Computed values

CCSD(T)//PBE0-D3(BJ) predicts that the gas-phase reaction BiH2(NCO) → BiH2 + NCO (remark: not checked against measurements) has a BDE at 298 K of 277.2 kJ/mol.

r2SCAN-D4//PBE0-D3(BJ) predicts that the gas-phase reaction MgCp2(AsH3) → MgCp2 + AsH3 (remark: not checked against measurements; a ligand is only loosely held) has a BDE at 298 K of 6.1 kJ/mol.

r2SCAN-D4//PBE0-D3(BJ) predicts that the gas-phase reaction PCl2I → PCl2 + I has a BDE at 298 K of 183.2 kJ/mol.

r2SCAN-D4//PBE0-D3(BJ) predicts that the gas-phase reaction Si(OMe)3(dmp) → Si(OMe)3 + dmp (dmp: 3-dimethylaminopropyl) (remark: not checked against measurements) has a BDE at 298 K of 358.3 kJ/mol.

CCSD(T)//PBE0-D3(BJ) predicts that the gas-phase reaction FeCpI(CO)2 → FeCpI(CO) + CO (remark: a ground state's spin is unsure; a large T1 diagnostic) has a BDE at 298 K of 152.9 kJ/mol.

ωB97M(2)//PBE0-D3(BJ) predicts that the gas-phase reaction Se(tBu)2 → Se(tBu) + tBu has a BDE at 298 K of 244.7 kJ/mol.

CCSD(T)//PBE0-D3(BJ) gives the gas-phase reaction Ir(MeCp)(C4H6) → Ir(MeCp) + butadiene (C4H6: butadiene) (remark: not checked against measurements) a BDE at 298 K of 465.4 kJ/mol.

CCSD(T)//PBE0-D3(BJ) predicts that the gas-phase reaction MoCl4(OiPr) → MoCl3(OiPr) + Cl has a BDE at 298 K of 232.8 kJ/mol.

ωB97M(2)//PBE0-D3(BJ) predicts that the gas-phase reaction Mo(NH2)5 → Mo(NH2)4 + NH2 (remark: not checked against measurements) has a BDE at 298 K of 258.3 kJ/mol.

ωB97M(2)//PBE0-D3(BJ) predicts that the gas-phase reaction AlMe2(GeH3) → AlMe2 + GeH3 (remark: not checked against measurements) has a BDE at 298 K of 293.6 kJ/mol.

ωB97M-V//PBE0-D3(BJ) predicts that the gas-phase reaction RhCl3 → RhCl2 + Cl (remark: not checked against measurements; unsure, as CCSD(T) disagrees; a ground state's spin is unsure) has a BDE at 298 K of 190.3 kJ/mol, a Gibbs free energy change of the reaction at 298 K and 1 bar of 154 kJ/mol, a Gibbs free energy change of the reaction at 500 K and 1 bar of 129 kJ/mol and a Gibbs free energy change of the reaction at 700 K and 1 bar of 104 kJ/mol.

r2SCAN-D4//PBE0-D3(BJ) predicts that the gas-phase reaction InMe2(dmae) → InMe2 + dmae (dmae: 2-dimethylaminoethoxo) (remark: not checked against measurements) has a BDE at 298 K of 351.8 kJ/mol.

ωB97M-V//PBE0-D3(BJ) gives the gas-phase reaction Hf(SiH3)(OMe)3 → Hf(OMe)3 + SiH3 (remark: not checked against measurements) a BDE at 298 K of 283.6 kJ/mol, a Gibbs free energy change of the reaction at 298 K and 1 bar of 229 kJ/mol, a Gibbs free energy change of the reaction at 500 K and 1 bar of 191 kJ/mol and a Gibbs free energy change of the reaction at 700 K and 1 bar of 152 kJ/mol.

r2SCAN-D4//PBE0-D3(BJ) gives the gas-phase reaction InCl2(NEt2) → InCl2 + NEt2 (remark: not checked against measurements) a BDE at 298 K of 203.6 kJ/mol.

r2SCAN-D4//PBE0-D3(BJ) predicts that the gas-phase reaction MoO2Cl2(NHMe2) → MoO2Cl2 + HNMe2 (remark: this method missed its lab check) has a BDE at 298 K of 88.6 kJ/mol.

ωB97M(2)//PBE0-D3(BJ) gives the gas-phase reaction Ti(iPr)4 → Ti(iPr)3 + iPr a BDE at 298 K of 243.1 kJ/mol.